Calculated properties

| Compound | Symmetry | Case | Functional | Remark | Energy relative to the C2 order with 50% unlike pairs [meV/atom] |
|---|---|---|---|---|---|
| In3PAs2 | No. 44 | - | DFT (PBE) | - | -0.042 |
| Mg2Cd2ZnHgTe6 | No. 1 | - | PBE+D3 | doubtful: it includes the strain energy of another functional's geometry | 0.273 |
| ZnAl2P2I2 | No. 42 | C2 chemical order, 100% hetero-pairs | PET-MAD-S 1.6 (machine-learned potential) | - | -18.56 |